First-principles data

crystal & case & functional & remark & result \\
\hline
amorphous InGaZnO4 & reaction In-O + HCl → In-Cl + H-O of one molecule with one In-O bond, at one 2.09 Å bond picked for a low transition state and for a low product, with the attacked In bonded to 5 O, and the leaving O to 1 Zn and 2 In at angles of 93° and 132° to the bond, in the product & r2SCAN+rVV10 & a learned potential made the glass; other bonds change too; the molecule falls apart with no barrier & Bader charge on the attacked In atom 1.90 e; Bader charge on the leaving O atom -1.28 e; Bader charge of the molecule-derived Cl -0.67 e; partial charge (Bader) on the transferred H 0.62 e \\
In2O3 glass & reaction In-O + H2 → In-H + H-O of one molecule with one In-O bond, at one 2.13 Å bond picked for a low transition state, with the attacked In bonded to 5 O, and the leaving O to 4 In at angles of 102°, 112° and 141° to the bond, with the molecule beside it, before it reacts & r2SCAN+rVV10 & a learned potential made the glass; other bonds change too & Bader charge on the attacked In atom 1.88 e; Bader charge on the leaving O atom -1.22 e; q_Bader(attacking H of the molecule) -0.08 e; partial charge (Bader) on the transferred H 0.07 e \\